PBE+D3(BJ) predicts that the (110) surface of pyrite-type ZnSe2 (Pa-3) (6.6 Å film) (remark: doubtful: it includes the strain energy of another functional's geometry) has an E_surf of 0.7 J m-2.

DFT (PBE) gives monoclinic SnGeSb2Te5 (010) (Cm) (9.3 Å film) an E_surf of 0.2 J m-2.

PET-OMAD-S (machine-learned potential) gives ZrSi2-type HfSi2 (110) (7.1 Å film) an E_surf of 2.0 J m-2.

DFT (PBEsol) predicts that the (010) surface of monoclinic niobium vanadium oxide (NbVO5) (Cm) (7.4 Å film) has an E_surf of 0.5 J m-2.

DFT (PBEsol) predicts that hexagonal La2O3 (0001) (P-3m1) (12.1 Å film) has an E_surf of 0.8 J m-2.

r2SCAN meta-GGA predicts that the (11-20) surface of ScBC (P63/mmc) (5.8 Å film) has an E_surf of 2.2 J m-2.

r²SCAN+D3(BJ) gives the (100) surface of Al3P2As (Pmn21) (7.9 Å film) (remark: doubtful: it includes the strain energy of another functional's geometry) an E_surf of 1.1 J m-2.

LAK gives the (100) surface of ZrO2 (P42/nmc) (9.1 Å film) (remark: doubtful: it includes the strain energy of another functional's geometry) an E_surf of 1.6 J m-2. In experiments on ZrO2 (tetragonal, P42/nmc), the mean surface energy is 0.9 J/m² (powder, nanostructure, surface enthalpy, nanocrystalline, area from XRD crystallite size, oxide melt solution calorimetry).

DFT (PBEsol) predicts that trigonal ordered Cd0.75Zn0.25Se (11-20) (P3m1) (8.4 Å film) has an E_surf of 0.3 J m-2.

WC gives the (100) surface of Al2PAs (Pmn21) (5.9 Å film) (remark: doubtful: it includes the strain energy of another functional's geometry) an E_surf of 0.9 J m-2.

LAK gives the (11-20) surface of h-MgO (P63/mmc) (8.7 Å film) (remark: doubtful: it includes the strain energy of another functional's geometry) an E_surf of 1.4 J m-2. In experiments on MgO (Fm-3m), the mean surface energy is 1 J/m² (298 K, in vacuum or inert gas).

r2SCAN meta-GGA gives hexagonal ordered NiAs0.5Sb0.5 (11-20) (P-6m2) (7.5 Å film) an E_surf of 1.0 J m-2.

DFT (PBE) predicts that the (10-10) surface of hexagonal Li3P (P63/mmc) (7.3 Å film) (remark: doubtful: it includes the strain energy of another functional's geometry) has an E_surf of 1.3 J m-2.

MACE-MPA-0 (machine-learned potential) gives the (110) surface of ZnCdTe2 (I-42d) (4.5 Å film) an E_surf of 0.2 J m-2.

DFT (PBE) predicts that the (11-20) surface of hexagonal hafnium molybdenum nitride (HfMoN2) (P-6m2) (7.5 Å film) has an E_surf of 1.4 J m-2.

r2SCAN meta-GGA predicts that the (010) surface of monoclinic iridium telluride (IrTe2) (C2/m) (8.0 Å film) (remark: doubtful: it includes the strain energy of another functional's geometry) has an E_surf of 1.0 J m-2.

DFT (PBE) gives the (110) surface of galena (PbS) (Fm-3m) (8.3 Å film) (remark: doubtful: it includes the strain energy of another functional's geometry) an E_surf of 0.3 J m-2.

PET-OMAD-S (machine-learned potential) predicts that B19 WIr (100) (4.4 Å film) has an E_surf of 2.7 J m-2.

WC gives hcp Cd (10-10) (P6_3/mmc) (15.2 Å film) (remark: doubtful: it includes the strain energy of another functional's geometry) an E_surf of 0.5 J m-2. In experiments on Cd (phase not stated), the mean surface energy is 0.67 J/m² (573 K).

SevenNet-l3i5 (machine-learned potential) predicts that rhombohedral ordered InP0.2As0.8 (11-20) (R3m) (6.5 Å film) has an E_surf of 0.5 J m-2.

DFT (PBE) predicts that orthorhombic Co2CSe (100) (Pmn2_1) (5.6 Å film) has an E_surf of 0.8 J m-2.

BLYP predicts that the (10-10) surface of trigonal rubidium lithium rhodium chloride (Rb2LiRhCl6) (P-3m1) (17.9 Å film) (remark: doubtful: it includes the strain energy of another functional's geometry) has an E_surf of 0.0 J m-2.

PET-OMat-S (machine-learned potential) gives the (10-10) surface of trigonal vanadium molybdenum nitride (VMoN2) (P-3m1) (4.9 Å film) an E_surf of 1.8 J m-2.

SevenNet-0 (machine-learned potential) predicts that orthorhombic Mo-Fe compound Mo2Fe (001) (Fmmm) (6.4 Å film) has an E_surf of 2.8 J m-2.

DFT (PBE) gives LT-TiPtGe (110) (10.6 Å film) an E_surf of 1.9 J m-2.

DFT (PBEsol) gives rhombohedral Ag (0001) (R-3m) (21.0 Å film) an E_surf of 1.0 J m-2. In the lab, Ag (Fm-3m) shows a mean surface energy of 1.14 J/m² (crystal-vapour).

DFT (PBE) predicts that orthorhombic Ta-Mo compound TaMo (100) (Cmmm) (11.2 Å film) (remark: doubtful: it includes the strain energy of another functional's geometry) has an E_surf of 3.2 J m-2.

DFT (PBEsol) predicts that monoclinic Co-Pt-Al compound CoPtAl2 (001) (P2_1) (14.2 Å film) has an E_surf of 2.4 J m-2.

SevenNet-l3i5 (machine-learned potential) predicts that the (001) surface of tetragonal silver rhenium oxide (AgReO4) (I4_1/a) (8.5 Å film) has an E_surf of 0.1 J m-2.

PET-OMAD-S (machine-learned potential) predicts that cubic Cs2SiF6 (110) (Fm-3m) (9.4 Å film) has an E_surf of 0.1 J m-2.

MS2 predicts that the (11-20) surface of AgAl (P-6m2) (10.2 Å film) (remark: doubtful: it includes the strain energy of another functional's geometry) has an E_surf of 1.1 J m-2.

PBE+D3(BJ) gives the (11-20) surface of InBP2 (R3m) (7.2 Å film) (remark: doubtful: it includes the strain energy of another functional's geometry) an E_surf of 0.3 J m-2.